Simulation summary

Within DFT (PBE), Mn3ReHf9As (No. 194) is found to have a net magnetic moment of 0.00 μB/atom. An atomically thin sheet of Mo3VSeTe7 was studied in DFT (PBEsol) (remark: doubtful), where its work function equals 4.50 eV. Within DFT-LDA, H4MgZnO4 (No. 12) is found to have a volume of 7.3 Å³/atom. Co3Cu2 (No. 164) was studied in PW91, where its density of states within about 0.2 eV of the Fermi level equals 1.322 states/eV per atom, its spin polarisation near the Fermi level equals -81.93 % and its largest spin moment on one atom equals 1.730 μB.